First-principles data

| crystal | case | method | remark | average reaction energy from zero to this coverage [eV] |
|---|---|---|---|---|
| restructured form of adsorbate-free C54-TiSi2(001) after adsorbing 7.7 F per nm² | reaction HF(g) → F(surface) + 1/2 H2(g), periodic surface cell, 1.57 nm² in area | rev-vdW-DF2//r2SCAN+rVV10 | not checked against measurements; a rebuilt layer, which a real surface needn't reach | -1.51 |
| β-phase Si3N4(10-10) with 4.5 nm⁻² NH2 and 4.5 nm⁻² NH, with 3.0 nm⁻² NH2 exchanged for Cl | reaction NH2(surface) + 1/2 Cl2(g) → Cl(surface) + 1/2 N2(g) + H2(g), periodic surface cell, 1.32 nm² in area | rev-vdW-DF2//r2SCAN+rVV10 | not checked against measurements | -0.24 |